Simulation summary

## Mg5Ag4 [I4/mmm, #139]
r²SCAN results
ε2^inter(3 eV): 6.4
ε2^inter(5 eV): 1.9

## Y4CS3 [Cmmm, #65]
r²SCAN results
ε2^inter(0.5 eV): 56
ε2^inter(0.75 eV): 14
ε2^inter(1 eV): 6.2
ε2^inter(1.25 eV): 7.0
ε2^inter(1.5 eV): 5.3
ε2^inter(2 eV): 2.7

## Hf3NiZn2Al3 [P-62m, #189]
r²SCAN results
ε2^inter(0.5 eV): 33
ε2^inter(0.75 eV): 22
ε2^inter(1 eV): 26
ε2^inter(1.25 eV): 32
ε2^inter(1.5 eV): 30
ε2^inter(2 eV): 26

## YNb4N6 [Cmcm, #63]
r²SCAN results
ε2^inter(3 eV): 7.5
ε2^inter(5 eV): 8.8

## ordered SnTe0.5Se0.5 [R3m, #160]
r2SCAN+rVV10 results
ε2^inter(3 eV): 21
ε2^inter(5 eV): 7.8

## Rh4Ga3Si [I4/mmm, #139]
r²SCAN results
ε2^inter(3 eV): 13
ε2^inter(5 eV): 6.0

## Pt2Cu5B [Pbam]
r²SCAN results
ε2^inter(0.5 eV): 76
ε2^inter(0.75 eV): 35
ε2^inter(1 eV): 22
ε2^inter(1.25 eV): 16
ε2^inter(1.5 eV): 16
ε2^inter(2 eV): 18

## CaMgCu10 [Pmmm, #47]
r²SCAN results
ε2^inter(0.5 eV): 99
ε2^inter(0.75 eV): 33
ε2^inter(1 eV): 25
ε2^inter(1.25 eV): 27
ε2^inter(1.5 eV): 15
ε2^inter(2 eV): 9.6

## Mg2TiIr5B2 [P4/mbm, #127]
r²SCAN results
ε2^inter(3 eV): 20
ε2^inter(5 eV): 10

## Ta3Nb2W [P21/m]
r²SCAN results
ε2^inter(3 eV): 19
ε2^inter(5 eV): 20

## Nb2Zn3Ga3 [Pmmm, #47]
r²SCAN results
ε2^inter(0.5 eV): 20
ε2^inter(0.75 eV): 17
ε2^inter(1 eV): 15
ε2^inter(1.25 eV): 14
ε2^inter(1.5 eV): 15
ε2^inter(2 eV): 15

## AsTe2 [C2/m]
r2SCAN+rVV10 results
ε2^inter(3 eV): 20
ε2^inter(5 eV): 3.8

## PaHCl2 [P63/mmc, #194]
r2SCAN+rVV10 results
ε2^inter(3 eV): 0.62
ε2^inter(5 eV): 0.33

## CoGe4 [P3121, #152]
r²SCAN results
ε2^inter(0.5 eV): 34
ε2^inter(0.75 eV): 33
ε2^inter(1 eV): 34
ε2^inter(1.25 eV): 36
ε2^inter(1.5 eV): 41
ε2^inter(2 eV): 46

## Pd8SbTe2 [C2/m]
r²SCAN results
ε2^inter(3 eV): 12
ε2^inter(5 eV): 5.7

## Sr2CuAl7 [P-4m2, #115]
r²SCAN results
ε2^inter(3 eV): 18
ε2^inter(5 eV): 4.6